Computed values

formula & space group & system & method & result \\
\hline
Fe$_2$RuCd$_3$ & No. 123 & - & PBEsol & lowest optical phonon frequency at Γ (imaginary shown as negative) 95.50 1/cm \\
Sn3TaC & Pm-3m & - & LDA+SOC & lowest optical phonon frequency at Γ (imaginary shown as negative) -34.37 1/cm \\
Hg$_2$ZnSe$_3$ & No. 156 & pressure: 2 GPa & SOGGA & lowest optical phonon frequency at Γ (imaginary shown as negative) 17.41 1/cm \\
InAlO$_3$ & No. 160 & - & r²SCAN & lowest optical phonon frequency at Γ (imaginary shown as negative) 188.7 1/cm; mean κ$_{lat}$ (T = 300 K) 30.16 W m⁻¹ K⁻¹; lattice thermal conductivity κ$_⊥$ (normal to c) at room temperature 32.11 W m⁻¹ K⁻¹; κ$_L$,c(300 K) 26.26 W m⁻¹ K⁻¹; directionally averaged lattice thermal conductivity at room temperature without isotope scattering 30.22 W m⁻¹ K⁻¹ \\